Calculated properties

orthorhombic SrFe2In3 [No. 63]
functional: WC
remark: not the ground state
D(E) averaged from about 0.4 eV below to about 0.4 eV above E_F: 0.911 states/eV per atom
near-E_F spin polarization: -52.41 %
max. atomic spin moment m_s: 2.552 μB

rhombohedral MgSnIn4S8 [No. 160], substitutional Tl impurity at the In site (4-fold site), 1 in 8
functional: HSE
D(E) averaged from about 0.4 eV below to about 0.4 eV above E_F: 0.024 states/eV per atom

hexagonal Zr4InN3 [No. 194]
functional: LDA
D(E) averaged from about 0.4 eV below to about 0.4 eV above E_F: 0.285 states/eV per atom

Ni3Ag3Sn2 [Pmm2], neutral Ni vacancy (site 1 of 2), 32-atom cell
functional: HSE
D(E) averaged from about 0.4 eV below to about 0.4 eV above E_F: 0.392 states/eV per atom

rhombohedral Ti4V9 [No. 166]
functional: HSE
D(E) averaged from about 0.4 eV below to about 0.4 eV above E_F: 1.203 states/eV per atom

trigonal Cr3HfTi2N6 [No. 156], neutral missing N atom (site 2 of 6), 48-atom cell
functional: HSE
D(E) averaged from about 0.4 eV below to about 0.4 eV above E_F: 0.223 states/eV per atom
near-E_F spin polarization: 0.73 %
net magnetic moment of the simulation cell (spin only): 32.68 μB
max. atomic spin moment m_s: 2.683 μB

tetragonal La2ZrRh4Sb3 [No. 115], neutral missing Sb atom (4-fold site), 30-atom cell
functional: LDA
D(E) averaged from about 0.4 eV below to about 0.4 eV above E_F: 0.753 states/eV per atom

orthorhombic CuCN2 (copper carbodiimide) [No. 63], 2D form, 1 layer
functional: r²SCAN+D3(BJ)
D(E) averaged from about 0.4 eV below to about 0.4 eV above E_F: 0.314 states/eV per atom

tetragonal Sc2Rh5GaB2 [No. 127]
functional: GGA-PBEsol
D(E) averaged from about 0.4 eV below to about 0.4 eV above E_F: 0.302 states/eV per atom

orthorhombic Y5Rh2Pt [No. 69], neutral Y self-interstitial, 32-atom cell
functional: GGA-PBEsol
D(E) averaged from about 0.4 eV below to about 0.4 eV above E_F: 0.829 states/eV per atom

A15 triniobium aluminide [No. 223], substitutional Li impurity at the Al site, 12.5% Li
functional: OFR2
D(E) averaged from about 0.4 eV below to about 0.4 eV above E_F: 1.267 states/eV per atom

trigonal Ta5VCN5 [No. 156], neutral missing vanadium atom, 48-atom cell
functional: r²SCAN+rVV10
D(E) averaged from about 0.4 eV below to about 0.4 eV above E_F: 0.343 states/eV per atom
near-E_F spin polarization: 19.86 %
net magnetic moment of the simulation cell (spin only): 1.317 μB
max. atomic spin moment m_s: 0.585 μB

monoclinic ordered Zr0.5Ti0.5Te2 [No. 10], neutral missing Te atom (next to 2 Ti and 1 Zr), 24-atom cell
functional: TM
D(E) averaged from about 0.4 eV below to about 0.4 eV above E_F: 0.489 states/eV per atom

orthorhombic Fe3Co2PtNi6 [No. 25]
functional: BEEF-vdW
D(E) averaged from about 0.4 eV below to about 0.4 eV above E_F: 0.790 states/eV per atom
near-E_F spin polarization: -55.83 %
max. atomic spin moment m_s: 2.857 μB

orthorhombic V3C [No. 59], neutral C self-interstitial, 32-atom cell
functional: GGA-PBEsol
D(E) averaged from about 0.4 eV below to about 0.4 eV above E_F: 0.622 states/eV per atom

TaWS2Se2 [P3m1], neutral Se vacancy (next to 3 Ta), 24-atom cell
functional: vdW-DF-C09
D(E) averaged from about 0.4 eV below to about 0.4 eV above E_F: 0.200 states/eV per atom